Computed values

* MFM capacitor at V = 0 (film: Pca21 Hf₀.₅Zr₀.₅O₂ (001), both electrodes: W (110)), 8 cation planes thick, ordered alloy, bcc W strained to fit the film, abrupt single-domain model, polarization counted from cubic fluorite, polarized from bottom to top, with one added O atom in the top electrode, one per 79 Å², neutral cell, planes counted from the interface that the polarization points away from: r2SCAN+rVV10 (remark: not checked against measurements) defect-induced band shift relative to the Fermi level in cation plane 7 -0.02 eV, defect-induced band shift relative to the Fermi level in cation plane 8 -0.05 eV
* wurtzite-phase Al₀.₆₇Sc₀.₃₃N(0001) layer between two tungsten (110) contacts held at the same potential, 8 cation planes thick, ordered alloy with zigzag chains of the rarer cation, bcc W strained to fit the film, abrupt single-domain model, polarized from bottom to top, with one N moved from the film's outermost layer into the electrode at the bottom interface, one per 83 Å², neutral cell, planes counted from the interface that the polarization points away from: r2SCAN+rVV10 (remark: not checked against measurements) defect-induced band shift relative to the Fermi level in cation plane 7 0.02 eV, defect-induced band shift relative to the Fermi level in cation plane 8 0.01 eV